Computed values

At the r2SCAN+rVV10 level, the etch step (*Ge)(*GeH)2GeBr + HBr(g) → (*GeH)2GeBr2 + *GeH (HBr breaking the Ge-Ge back bond) on H-terminated Ge(110) (one H per surface Ge atom) (in-plane cell area of 1.36 nm²) shows a Ge-Br distance at the transition state (a bond that the reaction forms) of 2.72 Å, a Ge-H distance at the transition state (a bond that the reaction forms) of 2.31 Å, a scissile Br–H bond length in the transition structure of 1.47 angstrom, a scissile Ge–Ge bond length in the transition-state geometry of 3.08 angstrom and a lower bound on the imaginary frequency of the transition state of 269 1/cm.